DFT results

## CuTi₂O₅ (copper titanium oxide) in C2/c, No. 15
Boltzmann equation in r2SCAN+U results
remark: without scattering by spins
lattice thermal conductivity anisotropy κ_max/κ_min at room temperature (r2SCAN+U, BTE): 1.41
minimum over directions of the lattice thermal conductivity κ_l at room temperature from Boltzmann transport using r2SCAN with a Hubbard U correction: 4.77 W/m-K
mean phonon thermal conductivity κ_ph at room temperature calculated using r2SCAN with a Hubbard U correction: 5.40 W/m-K

## wurtzite beryllium selenide in P6₃mc, No. 186
r2SCAN+rVV10 results
cell volume per atom: 17 Å3/atom

## TaV₃O₄(PO₄)₄ in P4, No. 75
r2SCAN+U results
incompressibility: 54 GPa

## Ca₂V₂O₇ (calcium pyrovanadate) in C2/m, No. 12
r2SCAN meta-GGA results
shear elastic modulus: 32 GPa
E-modulus: 84 GPa

## LiSiC₂ in I4₁/amd, No. 141
r2SCAN meta-GGA results
mass density: 1.52 g/cc
ΔE vs. competing phases: 731 meV atom⁻¹
cohesive energy: 4.83 eV per atom

## HgNbHS₂ in P-6m2, No. 187
HSE06 hybrid DFT results
calculated direct band gap: 0.63 eV

## Ag₂AuSn₅P₆ (silver gold tin phosphide) in P-3m1, No. 164
r2SCAN meta-GGA results
ΔE_f: 0.1 eV per atom

## Mg7Cd3Se2S8 in P3m1, (21-30) surface
r2SCAN meta-GGA results
surface energy: 0.5 J m⁻²

## KAu (potassium auride) in Fm-3m, No. 225
HSE06 hybrid DFT results
calculated electronic band gap: 2.5 eV

## Hg(IO₃)₂ (mercuric iodate) in P2₁/c, No. 14
r2SCAN+rVV10 results
highest AO figure of merit for longitudinal acoustic waves: 62.00 10⁻¹⁵ s³/kg
maximum Brillouin figure of merit n⁷p²/(ρv): 434.3 10⁻⁹ m² s/kg
dn_avg/dP: 18.32 10⁻³ per GPa
highest photoelastic stress coefficient: 68.84 per TPa

## Fe₃GaGeTe₃ in P-3m1, No. 164, double counting: fixed, bands: r2scan, kelvin: 600, wavelength: 5000
r2SCAN+DMFT at 600 K with no U on the anions and a fixed double counting, paramagnetic, from the conductivity under 0.5 eV results
ħω_p (DMFT, σ(ω) integrated from 0 to 0.5 eV): 2.34 eV

## LiAuGe2Cl6 in P1
DD-r2SCANH with spin-orbit coupling results
minimum direct energy gap less the fundamental gap with the dielectric-dependent hybrid DD-r²SCANH: 0.12 eV